Computed values

According to r²SCAN+rVV10, a surface Cu atom (bonded to 7 Cu, and to N of the adsorbate; 0.1 Å above the adsorbate-free surface's top heavy atom; one of 4 alike) beside the adsorbed product of the step N2H4 → NH2* + NH2* (N2H4 dissociates at its N-N bond) on Cu(110) (clean surface) (coverage 0.93 per nm²) (remark: the product may have lower forms) has a shortest Cu–Cu bond of 2.50 Å, a maximum Cu–Cu bond length of 2.57 Å and a d(Cu–N_ads) of 1.94 Å.